compound; symmetry; system; method; result; observed
hafnium titanium vanadium nitride HfTiV₂N₄; Pmm2; +0.8% [001] uniaxial strain; TPSS; near-Fermi-level density of states (DOS, window half-width ≈ 0.2 eV) 0.606 states/eV per atom; -
Ta3Pb; I-42m; -4.5% biaxial strain in the (110) plane; HISS; calculated energy band gap 0.00 eV; unstrained Ta3Pb (Pm-3n): band gap = 0 eV (a metal, no gap)
titanium tantalum tin sulfide TiTa₂SnS₈; P2/m; -; r2SCAN+D3(BJ)-ATM; near-Fermi-level density of states (DOS, window half-width ≈ 0.4 eV) 0.452 states/eV per atom; -
Pu₂O₂S (plutonium(III) oxysulfide); P-3m1; +1.6% [0001] uniaxial strain; optPBE-vdW; lowest optical phonon frequency at Γ (imaginary shown as negative) 76.10 cm⁻¹; -
Rh-Pt-Cu compound Rh₃PtCu₄; P2/m; -; r2SCAN; "D_calc 12.11 g/cm^3; average nearest-neighbor distance ⟨d_NN⟩ 2.582 angstrom; unit-cell parameter a 5.326 angstrom; unit-cell edge length b 2.682 angstrom; lattice constant c 7.274 angstrom; conventional unit cell angle β 90.24 °"; -
lead cadmium sulfide Pb₃Cd₂S₅; R3m; -; HSE06; calculated energy band gap 1.69 eV; -
Cr-Pt-Cd compound CrPt₂Cd; P4/mmm; -; r2SCAN; total magnetic moment per atom 0.00 Bohr magnetons per atom; -
CoPt7; Fm-3m; -; PBEsol; bulk elastic modulus 277 GPa; -